crystal  symmetry  method  bulk resistivity times mean free path along the axis where the product is largest [×10⁻¹⁶ Ω m²]
orthorhombic La₄AuSn₈  Pmm2  r²SCAN  135